Computed values

SrO3 in Aea2
functional: r2SCAN+D4
remark: without LO-TO splitting
highest optical phonon frequency at Γ: 920 cm-1

Sc2InSbTe6 in Cm
functional: HSE06+D3(BJ)
remark: doubtful: it includes the strain energy of another functional's geometry
ΔHf: -0.8 eV/atom

ordered In0.4Al0.6N in R3m, under 5 GPa
functional: r2SCAN
unit cell dimension a: 3.224 Å
c-axis length: 40.20 Å
theoretical density: 5.238 g/cc
average nearest-neighbour interatomic distance: 1.913 Å
minimum first-shell coordination distance d_min of Al: 1.839 Å
maximum first-shell bond length around aluminum: 1.953 Å

Ti2Rh2BiAs in P-4m2
functional: PBEsol
remark: without LO-TO splitting
highest optical phonon frequency at Γ: 287 cm-1

SrHN in I4mm
functional: PET-OMAD-S (machine-learned potential)
volume per atom: 14 A^3/atom

1T-manganese diselenide
functional: RPA@PBEsol
remark: doubtful: it includes the strain energy of another functional's geometry
ΔHf: -0.6 eV/atom
experiment: MnSe2 (Pa-3): formation enthalpy -180.5 kJ/mol (single crystal, 298.15 K, recalculated from 630-760 K with estimated heat capacity, emf)

Y3Ru2In in P4/mmm
functional: BEEF-vdW
average DOS within approximately ±0.2 eV of the Fermi level: 0.558 states/eV per atom
G_VRH: 36.63 GPa
Hill-averaged Young's modulus: 95.64 GPa
stiffness matrix element C11: 151.2 GPa
stiffness matrix element C12: 53.54 GPa
stiffness matrix element C13: 63.32 GPa

GaAl2P2As in P3m1, +2% strain along the [11-20] axis, no transverse cell relaxation
functional: PBEsol
strain energy per atom: 3.708 meV atom⁻¹
uniaxial tensile stress (negative in compression): 2.852 GPa

TiTa2Ge6 in C222
functional: HSE06
average DOS within approximately ±0.4 eV of the Fermi level: 0.243 states/eV per atom

Cu4Al3 in Immm
functional: r2SCAN
lowest Γ-point phonon frequency excluding acoustic modes (imaginary reported as negative): 115.8 cm-1

Cd7Se5Te2 in R3m
functional: HSE06
calculated bandgap energy: 0.9 eV

Au3Ag2 in C2/m, (001) in-plane biaxial strain of +2.4%
functional: EAM (force field)
volume per atom: 17 A^3/atom